Q: What does revPBE0 give for tetragonal AgAuIn2S4 (I-4)?
A: The calculated bandgap is 1.6 eV.

Task: estimate the r2SCAN+rVV10 result for monoclinic HfW4S10 (C2/m).
Answer: calculated bandgap 0.0 eV

Task: estimate the DFT-HSE06 result for monoclinic Sr2PdPtH8 (C2/m).
Answer: calculated bandgap 2.4 eV

Task: estimate the DD-RSH-CAM result for tetragonal MgScNO (P4/mmm) (uniaxially strained by +2.4% along [001], zero transverse strain).
Answer: calculated bandgap 2.4 eV

Task: estimate the optB86b-vdW result for monoclinic Bi2Sb2SSeTe4 (Cm) (uniaxial strain ∥ [001]: +1%).
Answer: calculated bandgap 0.4 eV

Task: estimate the DFT-HSE06 result for tetragonal TiPtAu (P4/nmm).
Answer: calculated bandgap 0.0 eV

Task: estimate the DFT-HSE06 result for monoclinic PbB2Se3S (C2).
Answer: calculated bandgap 2.5 eV

Q: What does DFT-HSE06 give for InAlPAs (P3m1) (-4.5% uniaxial strain along [1-100], other dimensions held)?
A: The calculated bandgap is 1.8 eV.

Q: What does HSE06+D3(BJ) give for triclinic As2OSeS (P1)?
A: The calculated bandgap is 1.3 eV.

Task: estimate the DFT-PBEsol result for rhombohedral InGa4P4Sb (R3m) (+4.5% [11-20]/[1-100] shear strain).
Answer: calculated bandgap 0.0 eV

Q: What does DFT-HSE06 give for tetragonal TiPd2 (I4/mmm) (uniaxial strain ∥ [100]: +1%)?
A: The calculated bandgap is 0.0 eV.

Q: What does DFT-PBEsol give for Ba3Al2MoO9 (P-3m1) (at 2 GPa)?
A: The calculated bandgap is 1.7 eV.